Q: What does GGA-PBE give for a SrAl2Si2(11-20) slab in P-3m1 (6.3 Å film)?
A: The mean distance to the nearest neighbour is 2.623 Å, the distance between the film's outermost nuclei is 4.530 Å and the shortest distance between two atoms is 2.458 Å.

Q: What does GGA-PBEsol give for the (100) surface of Al2GaAs3 in I-4m2 (8.0 Å film)?
A: The mean distance to the nearest neighbour is 2.443 Å, the distance between the film's outermost nuclei is 6.562 Å and the shortest distance between two atoms is 2.430 Å.

Q: What does GGA-PBE give for the (100) surface of TiSiO4 (titanium orthosilicate) in Cmmm (12.6 Å film)?
A: The mean distance to the nearest neighbour is 1.786 Å, the distance between the film's outermost nuclei is 12.19 Å and the shortest distance between two atoms is 1.682 Å.

Task: estimate the GGA-PBE result for the (010) surface of TiSi (titanium monosilicide) in Cmmm (4.2 Å film).
Answer: mean distance to the nearest neighbour 2.629 Å, distance between the film's outermost nuclei 2.096 Å and shortest distance between two atoms 2.616 Å

Q: What does GGA-PBE give for a VNbN2(11-20) slab in P3m1 (7.8 Å film)?
A: The mean distance to the nearest neighbour is 1.911 Å, the distance between the film's outermost nuclei is 6.537 Å and the shortest distance between two atoms is 1.829 Å.

Q: What does GGA-PBE give for a Pd4Au3Ag2In3(010) slab in Imm2 (6.3 Å film)?
A: The mean distance to the nearest neighbour is 2.828 Å, the distance between the film's outermost nuclei is 4.168 Å and the shortest distance between two atoms is 2.775 Å.

Q: What does GGA-PBE give for the (11-20) surface of TiSiC2 in P3m1 (6.5 Å film)?
A: The mean distance to the nearest neighbour is 1.873 Å, the distance between the film's outermost nuclei is 5.091 Å and the shortest distance between two atoms is 1.797 Å.

Q: What does GGA-PBEsol give for a (110) film of LaCu2In (about 7 Å thick, with Au for the outermost In)?
A: The mean distance to the nearest neighbour is 2.733 Å, the height between the outermost atoms is 5.003 Å and the distance from a replaced site to the nearest atom of the rest of the film is 2.752 Å.

Task: estimate the GGA-PBEsol result for the (111) surface of Cu2O (dicopper oxide) in Pn-3m (9.8 Å film).
Answer: mean distance to the nearest neighbour 1.825 Å, distance between the film's outermost nuclei 8.621 Å and shortest distance between two atoms 1.802 Å

Task: estimate the rVV10 result for a nanosheet of C (carbon) in Fmmm (1 layer).
Answer: mean distance to the nearest neighbour 1.426 Å, height between the outermost atoms 0.000 Å and lattice constant a 2.470 Å

Task: estimate the GGA-PBE result for the (001) surface of white tin (elemental tin) (8.9 Å film).
Answer: mean distance to the nearest neighbour 3.021 Å, distance between the film's outermost nuclei 6.316 Å and shortest distance between two atoms 2.962 Å

Task: estimate the GGA-PBE result for a PbSnO2(11-20) slab in R3m (7.6 Å film).
Answer: mean distance to the nearest neighbour 2.127 Å, distance between the film's outermost nuclei 5.771 Å and shortest distance between two atoms 2.083 Å

Task: estimate the GGA-PBE result for a Ba2ScCAs(11-20) slab in P-6m2 (6.3 Å film).
Answer: mean distance to the nearest neighbour 2.731 Å, distance between the film's outermost nuclei 4.983 Å and shortest distance between two atoms 2.078 Å

Q: What does GGA-PBEsol give for a wurtzite aluminium arsenide(10-10) slab in P6_3mc (10.4 Å film)?
A: The mean distance to the nearest neighbour is 2.425 Å, the distance between the film's outermost nuclei is 8.625 Å and the shortest distance between two atoms is 2.363 Å.

Q: What does GGA-PBEsol give for a CoFe(100) slab in Cmmm (8.4 Å film)?
A: The mean distance to the nearest neighbour is 2.362 Å, the distance between the film's outermost nuclei is 6.905 Å and the shortest distance between two atoms is 2.333 Å.

Task: estimate the GGA-PBE result for a (10-10)-oriented film of TaMoN2 (about 8 Å thick, with P for the outermost N).
Answer: mean distance to the nearest neighbour 2.201 Å, height between the outermost atoms 7.921 Å and distance from a replaced site to the nearest atom of the rest of the film 2.535 Å